r2SCAN+U, with HSE06's ε∞ gives Cu3TiO4 [P2/m] an ω_max(Γ) with LO–TO splitting of 780 cm^-1 and a refractive index for light polarised along the slowest principal axis of 2.56. r2SCAN, with HSE06's ε∞ gives KV3O7 [C2/m] an ω_max(Γ) with LO–TO splitting of 1052 cm^-1. r2SCAN+U, with HSE06's ε∞ predicts that Al4V2O9 [P-3c1] has an ω_max(Γ) with LO–TO splitting of 847 cm^-1 and a refractive index for light polarised along the slowest principal axis of 1.95. r2SCAN+U, with HSE06's ε∞ gives MoO(PO4) [Cc] an ω_max(Γ) with LO–TO splitting of 1185 cm^-1. r2SCAN+rVV10, with PBEsol+U's ε∞ gives Cd2MnTe3 [P3m1] an ω_max(Γ) with LO–TO splitting of 201 cm^-1. r2SCAN+U, with HSE06's ε∞ gives BaMo2(PO4)3 [Cc] an ω_max(Γ) with LO–TO splitting of 1228 cm^-1 and a width of the negative-permittivity region between 770 and 1250 cm⁻¹ of 33.1 cm^-1. r2SCAN+U, with HSE06's ε∞ predicts that tetragonal Sr2NiMoO6 has an ω_max(Γ) with LO–TO splitting of 819 cm^-1. r2SCAN+U, with HSE06's ε∞ predicts that SrFeSbO5 [C2/c] has an ω_max(Γ) with LO–TO splitting of 813 cm^-1 and a birefringence in the static limit of 0.651. r2SCAN+U, with PBEsol+U's ε∞ predicts that In3VO6 [Ia-3] has an ω_max(Γ) with LO–TO splitting of 631 cm^-1 and a refractive index for light polarised along the slowest principal axis of 2.25. r2SCAN+U, with PBEsol+U's ε∞ gives Sr5Mn5O13 [P4/m] an ω_max(Γ) with LO–TO splitting of 718 cm^-1 and a birefringence in the static limit of 0.15.